Computed values

We ran SG4 on a neutral O vacancy (next to 2 Ti and 1 W) in HfWTi2O8 (Cmmm) (24-atom cell) and found that its density of states within about 0.4 eV of the Fermi energy is 0.441 states/eV per atom. We ran PBEsol on an Al-on-Zn substitution (Al_Zn) in Zn₂SiO₅ (#8) (1 in 8) and found that its substitution energy E_sub is -3.44 eV. When Ba₂AgZn₄Ge₃ (#115) is calculated with r2SCAN, the cell length a is 4.538 Å and the length of lattice vector c is 10.58 Å. When a neutral Sb antisite on the S site (Sb_S) in Ba₄SbS₂ (#11) (28-atom cell) is calculated with r2SCAN, the average outward breathing displacement of the defect's nearest neighbours is 0.151 Å and the maximum host-atom displacement Δr_max is 0.365 Å. When the (10-10) surface of Sc3Ru2Ir (P-3m1) (11.7 Å film) is calculated with HSE06 (remark: doubtful: it includes the strain energy of another functional's geometry), the E_surf is 2.31 J/m2. We ran PET-OMat-S (machine-learned potential) on a Cu-on-Al substitution (Cu_Al) in AlB₂ (#191) (1 in 18) and found that its substitution energy E_sub is 0.48 eV. When 4H-Ag is calculated with HSE06, the density of states within about 0.4 eV of the Fermi energy is 0.225 states/eV per atom. When a Be-on-Pt substitution (Be_Pt) in Pt₃In₂ (#194) (1 in 24) is calculated with r2SCAN+rVV10, the density of states within about 0.4 eV of the Fermi energy is 0.231 states/eV per atom. When Bi substituting for Zn in BeZnSi2P4 (I-4) (1 in 5) is calculated with r2SCAN, the cell length a is 5.283 Å, the length of lattice vector c is 10.42 Å, the doped-site bond distance d_avg, averaged over the 4 nearest neighbours is 2.697 Å and the relative change in volume per atom is 2.404 %. When Mn₃Si (#166) is calculated with LDA, the net spin moment is 1.21 μ_B/atom. When a Na-on-Fe substitution (Na_Fe) in L12 Fe₃Ge (1 in 24) is calculated with HSE06, the density of states within about 0.4 eV of the Fermi energy is 0.299 states/eV per atom, the degree of spin polarisation around E_F is -29.11 %, the net spin magnetisation per cell is 66.92 μB and the largest atomic spin magnetic moment is 3.152 μB. We ran PBEsol on a neutral Se vacancy (6-fold site) in Ag3Mn3VSe8 (R-3m) (30-atom cell) and found that its density of states within about 0.4 eV of the Fermi energy is 0.482 states/eV per atom, its degree of spin polarisation around E_F is 46.25 %, its net spin magnetisation per cell is 25.98 μB and its largest atomic spin magnetic moment is 3.760 μB. When Cs2HfBr5I (I4mm) is calculated with PET-OMat-S+D3(BJ) (machine-learned potential), the second-order elastic constant C44 is 8.12 GPa, the Poisson's ratio ν_H in the Hill approximation is 0.284, the longitudinal acoustic velocity (polycrystalline average) is 2.049 km/s, the transverse sound velocity v_t of the polycrystalline aggregate is 1.125 km/s and the Debye temperature from elastic wave velocities is 111.8 K. We ran r2SCAN on the (110) facet of AuCu₄ (#87) (16.5 Å film) and found that its E_surf is 1.69 J/m2. As measured, Cu0.8Au0.2 (alloy) has a mean surface energy of 1.16 J/m² (1123 K). When ordered Sr₀.₅Ca₀.₅Se₂ (#125) is calculated with HSE06, the heat of formation is -1.46 eV atom⁻¹. When the (110) surface of YTi2Co3 (P4/mmm) (4.2 Å film) is calculated with HSE06, the WF is 3.45 eV.